Computed values

When indium gallium arsenide (In5Ga2As7) in I-4m2, #119 is calculated with DFT-PBEsol (remark: without LO-TO splitting), the maximum zone-center phonon frequency (no LO-TO splitting) is 247 cm^-1.
When barium calcium platinum oxide (BaCaPtO3) in C2/m, #12 is calculated with MACE-MPA-0 (machine-learned potential) (remark: without LO-TO splitting), the maximum zone-center phonon frequency (no LO-TO splitting) is 562 cm^-1.
When K3ScBr6 in C2/m is calculated with DFT-PBEsol (remark: without LO-TO splitting), the maximum zone-center phonon frequency (no LO-TO splitting) is 241 cm^-1.
When Sb3GaP4 in P3m1 (on the lattice of In3GaP4) is calculated with DFT-PBEsol (remark: without LO-TO splitting), the maximum zone-center phonon frequency (no LO-TO splitting) is 344 cm^-1.
When barium cobalt germanide (BaCo2Ge2) in I4/mmm, #139 (at the lattice parameters of CaCo2Ge2) is calculated with DFT-PBEsol (remark: without LO-TO splitting), the maximum zone-center phonon frequency (no LO-TO splitting) is 342 cm^-1.
When TlVOBr3Cl in P1, #1 is calculated with DFT (LDA) (remark: without LO-TO splitting), the maximum zone-center phonon frequency (no LO-TO splitting) is 815 cm^-1.
When Mg2BN2I in C2/c, #15 is calculated with MACE-MPA-0 (machine-learned potential) (remark: without LO-TO splitting), the maximum zone-center phonon frequency (no LO-TO splitting) is 1625 cm^-1.
When the Ti-Zn-Al compound Ti3ZnAl2 in Cmmm, #65 is calculated with PET-OMAD-S (machine-learned potential) (remark: without LO-TO splitting), the maximum zone-center phonon frequency (no LO-TO splitting) is 320 cm^-1.
When SiGe4C in P3m1, #156 is calculated with DFT (LDA) (remark: without LO-TO splitting), the maximum zone-center phonon frequency (no LO-TO splitting) is 653 cm^-1.
When GaAlPBi in Pmm2, #25 is calculated with DFT (LDA) (remark: without LO-TO splitting), the maximum zone-center phonon frequency (no LO-TO splitting) is 392 cm^-1.
We ran DFT-PBEsol on Zr2TiGeO8 in C222, #21 (remark: without LO-TO splitting) and found that its maximum zone-center phonon frequency (no LO-TO splitting) is 824 cm^-1.
We ran PET-OMAD-S (machine-learned potential) on the Zr-Rh-Ni-Cu compound ZrRhNiCu in Pmmm, #47 (ε_[001] = +3%, uniaxial) (remark: without LO-TO splitting) and found that its maximum zone-center phonon frequency (no LO-TO splitting) is 225 cm^-1.
We ran DFT-r2SCAN on Rb3HCl2 in P-3m1, #164 (remark: without LO-TO splitting) and found that its maximum zone-center phonon frequency (no LO-TO splitting) is 598 cm^-1.
We ran DFT-r2SCAN on calcium indium gallium telluride (Ca2In3GaTe8) in Pm, #6 (biaxial ε∥ = +2.4%, (010) plane) (remark: without LO-TO splitting) and found that its maximum zone-center phonon frequency (no LO-TO splitting) is 208 cm^-1.
We ran DFT-r2SCAN on strontium ruthenium oxide (SrRuO3) in Imma, #74 (remark: without LO-TO splitting) and found that its maximum zone-center phonon frequency (no LO-TO splitting) is 638 cm^-1.
We ran CHGNet 0.3.0 (machine-learned potential) on the Pt-Ni-Pd compound Pt8NiPd in P4/m, #83 (biaxial ε∥ = -1.6%, (001) plane) (remark: without LO-TO splitting) and found that its maximum zone-center phonon frequency (no LO-TO splitting) is 155 cm^-1.
When magnesium lanthanum cobalt phosphide (MgLaCo2P2) in P-3m1, #164 is calculated with DFT-PBEsol (remark: without LO-TO splitting), the maximum zone-center phonon frequency (no LO-TO splitting) is 406 cm^-1.
We ran DFT-r2SCAN on SrLa2Se2F4 in I4/mmm, #139 (at the lattice parameters of SrLa2S2F4) (remark: without LO-TO splitting) and found that its maximum zone-center phonon frequency (no LO-TO splitting) is 399 cm^-1.
When GaAl3BAs5 in R3m, #160 is calculated with DFT-r2SCAN (remark: without LO-TO splitting), the maximum zone-center phonon frequency (no LO-TO splitting) is 631 cm^-1.
When the Na-Ba-Bi compound Na4BaBi2 in R-3m, #166 is calculated with DFT-r2SCAN (remark: without LO-TO splitting), the maximum zone-center phonon frequency (no LO-TO splitting) is 188 cm^-1.
We ran DFT-r2SCAN on beryllium zinc cadmium telluride (Be2ZnCdTe4) in Pm, #6 (remark: without LO-TO splitting) and found that its maximum zone-center phonon frequency (no LO-TO splitting) is 471 cm^-1.
We ran DFT (LDA) on bcc SF6 (under 4 GPa) (remark: without LO-TO splitting) and found that its maximum zone-center phonon frequency (no LO-TO splitting) is 896 cm^-1.
When In5GaSb5As in P3m1 is calculated with MACE-MPA-0 (machine-learned potential) (remark: without LO-TO splitting), the maximum zone-center phonon frequency (no LO-TO splitting) is 193 cm^-1.
We ran DFT-PBEsol on the Ca-Li-Y-In compound CaLiYIn in F-43m, #216 (remark: without LO-TO splitting) and found that its maximum zone-center phonon frequency (no LO-TO splitting) is 271 cm^-1.
When As4Te3 in R-3m, #166 is calculated with PET-OMAD-S (machine-learned potential) (remark: without LO-TO splitting), the maximum zone-center phonon frequency (no LO-TO splitting) is 210 cm^-1.
We ran DFT-PBEsol on Pt2Mo-type VNi2 (ε_biax = +1.6% in the (010) plane, all other strains zero) (remark: without LO-TO splitting) and found that its maximum zone-center phonon frequency (no LO-TO splitting) is 260 cm^-1.
We ran SevenNet-l3i5 (machine-learned potential) on Ti5Ir in Cmmm (remark: without LO-TO splitting) and found that its maximum zone-center phonon frequency (no LO-TO splitting) is 203 cm^-1.
We ran DFT-PBEsol on CsScSe2 in P-3m1 (remark: without LO-TO splitting) and found that its maximum zone-center phonon frequency (no LO-TO splitting) is 270 cm^-1.
We ran PET-OMAD-S (machine-learned potential) on NaGaAsH in P3m1 (remark: without LO-TO splitting) and found that its maximum zone-center phonon frequency (no LO-TO splitting) is 1487 cm^-1.
When Cu2Sb-type MnAlGe in P4/nmm, #129 (biaxial ε∥ = -1%, (110) plane) is calculated with MACE-MPA-0 (machine-learned potential) (remark: without LO-TO splitting), the maximum zone-center phonon frequency (no LO-TO splitting) is 309 cm^-1.
When Fr2AgGaF6 in Fm-3m (-1.5% biaxial strain in the (111) plane) is calculated with DFT-HSE06 (remark: without LO-TO splitting), the maximum zone-center phonon frequency (no LO-TO splitting) is 504 cm^-1.
We ran PET-OMat-S (machine-learned potential) on the Sr-Rh-Zn compound SrRhZn in P-6m2, #187 (remark: without LO-TO splitting) and found that its maximum zone-center phonon frequency (no LO-TO splitting) is 222 cm^-1.